(10-14) facet of MgCl2, reaction Mg(C2H5)2* → Mg vacancy + Mg(C2H5)2(g) at a top Mg atom (originally bonded to 5 Cl), 1.56 nm^2 surface supercell by r2SCAN+rVV10 (remark: not checked against measurements) -> E_des(etch product) 2.52 eV
corundum (alumina), V_{O}, charge +2, atom: Al with 5 O at 1.78 to 1.94 Å, 2.2 Å from the defect by r2SCAN ΔSCF (remark: such values missed their lab check, which had only other elements) -> Al 2p core-level binding energy shift from the defect-free crystal 1.04 eV, Al 2p initial-state CLS vs. defect-free bulk 1.05 eV, final-state term of the Al 2p CLS (referenced to the defect-free bulk) -0.01 eV
interstitial O near the interface of amorphous Al2O3 on amorphous InGaZnO4, 5.3 Å into the amorphous InGaZnO4 from interface 2, bonded to 1 Ga + 1 O + 1 Zn at charge +2, bonded to 1 Ga + 2 In at charge -2 by HSE06 hybrid DFT (remark: one site in one model) -> total spin moment in charge state -1 1 Bohr magnetons, length of the shortest bond formed by the O atom, with Ga, charge state -1 1.948 angstrom, IAO partial charge on O (charge state -1) -0.62 e, peak single-atom spin from Hirshfeld population analysis, on O, in the -1 charge state 0.55 Bohr magnetons
one N atom replacing one O atom in amorphous Ga-Zn oxide (Ga:Zn atomic ratio 1:5), O site with d(O–Ga) = 1.81 Å and d(O–Zn) = 1.86, 1.92 Å in the defect-free cell, ε_F at CBM, μ = ½E(N2) and ½E(O2) by HSE06 (relaxed in HSE06) (remark: a learned potential made the glass; not checked against measurements, and a related check on crystals missed; one site in one model) -> charged-state formation energy (q = 0) 4.54 eV, charged-state formation energy (q = -1) 3.90 eV